formula  symmetry  system  theory  remark  result
cubic titanium disulphide (TiS2)  Pa-3, cubic  -  PBEsol  without LO-TO splitting  highest phonon wavenumber at q = 0 (without LO–TO splitting) 321 cm^-1
monoclinic TaNbPt2Pd8  C2/m, monoclinic  uniaxial strain ε = +3% along [100]  r2SCAN  -  volume 15 Å³/atom
CsRbK2I4  P2/m  at 2 GPa  HSE06  -  computed band gap 5.1 eV
orthorhombic SrCa3Te2S2  Cmmm, orthorhombic  +0.75% biaxial strain parallel to (001)  PBEsol  -  lowest zone-center optical phonon frequency (negative if imaginary) -36.13 cm^-1; direction-averaged optical dielectric constant 5.941; long-wavelength index of refraction (isotropic average) 2.438
tetragonal Hf2Si3C5  I-4m2, tetragonal  -  r2SCAN  -  theoretical density 6.697 g/cm³; average nearest-neighbour interatomic distance 1.982 angstrom; cell length a 3.243 angstrom; unit cell dimension c 23.63 angstrom; average nearest-neighbor distance at the 4-coordinate Hf site 2.129 angstrom
cubic W6SiAs  Pm-3, cubic  -  PBEsol  -  lowest zone-center optical phonon frequency (negative if imaginary) 84.06 cm^-1; λ_e-ph 0.731; mean free path of electrons at 300 K 4.018 nm
tetragonal Mg2PtAg  P4/mmm, tetragonal  -  SCAN+rVV10  -  volume 16 Å³/atom
tetragonal LaAsTe  P4/nmm, tetragonal  -  PBEsol  without LO-TO splitting  highest phonon wavenumber at q = 0 (without LO–TO splitting) 170 cm^-1
tetragonal Ti3Cu4  I4/mmm, tetragonal  uniaxial strain ε = -1% along [001]  PBEsol  -  net magnetic moment μ 0.0 μB/atom
Zr3Te2S2Se2  Cm  -  r2SCAN+rVV10  doubtful: the cell and its end members may not have kept one structure  mixing enthalpy with respect to Cm Zr3S4Se2 and Cm Zr3Te4Se2 11.52 meV per atom
orthorhombic Ba2CaAu  Amm2, orthorhombic  -  MACE-MPA-0 (machine-learned potential)  doubtful: it relaxed to a cell whose proportions differ from the given one's by over 8%  Voigt–Reuss–Hill shear modulus 6.94 GPa; isotropic Young's modulus in the Voigt–Reuss–Hill (VRH) scheme 18.21 GPa; Hill-averaged Poisson ratio 0.312; polycrystalline longitudinal sound velocity 2.294 km/s; transverse acoustic velocity v_T in polycrystalline form 1.199 km/s; Debye temperature Θ_D from the average sound velocity 113.1 K
cubic MgRhCuSn  F-43m, cubic  -  HSE06  -  volume 16 Å³/atom